Computed values

We ran r2SCAN on YLuH2O2S2 (Pm) and found that its mean distance from Y to its 3 nearest neighbours is 2.344 Å and its mean distance from Lu to its 3 nearest neighbours is 2.314 Å.

We ran r2SCAN on monoclinic LaY5C3Se3 (Cm) and found that its mean distance from Y to its 3 nearest neighbours is 2.569 Å and its mean distance from La to its 3 nearest neighbours is 2.674 Å.